DFT results

## Ca4 Ga6 Pt7 [Im3̄m, No. 229]
r2SCAN results
cell volume per atom: 17.9 A^3/atom

## Hg1 O2 Sc1(201) [C2/m, No. 12]
r2SCAN results
surface energy: 0.57 J m⁻²

## Au20 Co18 Ge3(001) [I4/mmm, No. 139]
r2SCAN results
surface energy: 0.49 J m⁻²

## Ag2W2O7 [Fd-3m]
r²SCAN+U results
mass per unit volume: 8.40 g/cm3
decomposition energy (negative if stable): 151 meV/atom
density of states at the Fermi level: 0.08 per eV per atom

## Ag8 Ba2 Cd6 Pt3 [R3̄m, No. 166]
r2SCAN results
computed electronic band gap: 0.00 eV

## MnBe2P2 [P42/nmc]
r2SCAN results
compression modulus: 78 GPa

## garnet-type Na₃Ga₃Te₂O₁₂
PBEsol results
magnetic moment: 0.00 μB per atom

## Ge16 O48 Pd1 Ti7(100) [P2, No. 3]
r2SCAN results
surface energy: 0.67 J m⁻²

## Fe3 Hg2 Th1 [P6/mmm, No. 191]
r2SCAN results
cell volume per atom: 18.9 A^3/atom

## F18 Ga3 K4 Li3 Tl2(112̄0) [P3̄m1, No. 164]
r2SCAN results
ionisation energy: 7.17 eV

## Be8 Ca1 N6 [P6̄, No. 174]
r²SCANh results
computed smallest valence-to-conduction band separation at the same k-point: 3.10 eV
mass per unit volume: 2.75 g/cm3
decomposition energy (negative if stable): 135 meV/atom

## Ca3 O1 Si1 [I4₁/a, No. 88]
r²SCAN+rVV10 results
formation enthalpy: -1.45 eV/atom

## Fe1 P4 Si6 [P1, No. 1]
r2SCAN results
compression modulus: 105 GPa

## Cr8 O32 Pb7 Pt1 [P1, No. 1]
r2SCAN results
magnetic moment: 0.00 μB per atom

## chalcopyrite In₀.₅Al₀.₅As
r2SCAN results
G: 36 GPa
tensile modulus: 92 GPa

## WS2 [P-6m2]
HSE06+D3 results
formation enthalpy: -0.86 eV/atom
expt.: WS2 (C7, P63/mmc): formation enthalpy = -259.4 kJ/mol (298.15 K)

## B3 Ir3 Ni2 [Imm2, No. 44]
r2SCAN results
computed electronic band gap: 0.00 eV

## Hf1 N3 Sc3 [Pm3̄m, No. 221]
r2SCAN results
remark: the magnetic order is undecided
magnetic moment: 0.07 μB per atom

## As1 Li1 Sr1 [P6̄m2, No. 187]
HSE06 results
computed smallest valence-to-conduction band separation at the same k-point: 1.57 eV
bandgap calculated with spin–orbit coupling (SOC): 1.16 eV

## Al2 Co3 Ge4 [P3̄m1, No. 164]
r2SCAN results
cell volume per atom: 14.5 A^3/atom

## Ca2HfO4 [Pbam]
HSE06 results
cell volume per atom: 13.2 A^3/atom

## Al4 Cr5 Se12 [P2/m, No. 10]
r²SCAN+rVV10 results
formation enthalpy: -0.86 eV/atom

## As2 Te3 [P2₁/c, No. 14]
r²SCAN+rVV10 results
mass per unit volume: 5.73 g/cm3
decomposition energy (negative if stable): 23 meV/atom
cohesive energy per atom: 2.71 eV/atom
expt.: density = 6.1 g/cm³; As2 Te3 (C2/m): cohesive energy = 2.64 eV per atom (heats of formation)

## Al1 Cu1 Mn2 O6(001) [P1̄, No. 2], on: cation
r²SCAN+U results
adsorption energy of CO at a cation site: -2.12 eV